Ga5AlN6 (P3m1, trigonal)
functional: r2SCAN0
theoretical band gap: 4.2 eV

Ba2ScTaO6 (P4/mmm), +1.5% biaxial strain in the (110) plane
functional: DFT-PBE
remark: without LO-TO splitting
top optical phonon: 686 cm⁻¹

Na2FeCdAs2 (P-4m2, tetragonal), NSP calculation
functional: DFT-PBE
density of states within about 0.4 eV of the Fermi level: 1.050 states/eV per atom

Ba2AuSbS4 (Pmmm, orthorhombic)
functional: LAK
density of states within about 0.2 eV of the Fermi level: 0.191 states/eV per atom

Nb5CN4 (P-6m2, hexagonal), at 12 GPa
functional: DFT-PBEsol
density of states within about 0.2 eV of the Fermi level: 0.282 states/eV per atom

ordered Hf0.5Ti0.5Si (P21/m, monoclinic)
functional: DFT (r2SCAN)
shortest distance from Hf to its first shell of neighbours: 2.646 Å
longest distance from Hf to its first shell of neighbours: 2.819 Å

Ga5AlP4As2 (P3m1, trigonal), ε = +1.6% along [11-20], all other strain components zero
functional: PET-OMat-S (machine-learned potential)
energy relative to the unstrained cell: 2.143 meV/atom
uniaxial stress, positive in tension: 1.879 GPa

titanium(III) nitride, +2.25% biaxial strain parallel to (001)
functional: optB88-vdW
density of states within about 0.2 eV of the Fermi level: 0.460 states/eV per atom
mean Fermi velocity: 6.527 10⁵ m/s
energy relative to the unstrained cell: 18.09 meV/atom
mean in-plane stress, positive in tension: 12.87 GPa